DFT results

harmonic transition-state theory on RPBE//rev-vdW-DF2 predicts that the reaction BF* + H* → HF* + B* on Ru(0001) has a log10 k_fwd (s⁻¹ per site, unit coverages) at 200 °C of -12.7, a log10 k_fwd (s⁻¹ per site, unit coverages) at 300 °C of -8.2, a log10 k_fwd (s⁻¹ per site, unit coverages) at 400 °C of -5.0 and a log₁₀(k_−1/s⁻¹), reverse step, per site with θ = 1 for each reacting adsorbate, T = 300 °C of 9.3.

harmonic transition-state theory on RPBE//rev-vdW-DF2 gives the bond scission of adsorbed SiHCl3 that gives SiHCl2* and Cl* on rhodium (111) (remark: it probably has a faster way to split; the reactant is unbound in this method, so this means little) a base-10 logarithm of the forward reaction rate constant in s⁻¹ at 200 °C of 5.4, a base-10 logarithm of the forward reaction rate constant in s⁻¹ at 300 °C of 6.6 and a base-10 logarithm of the forward reaction rate constant in s⁻¹ at 400 °C of 7.4.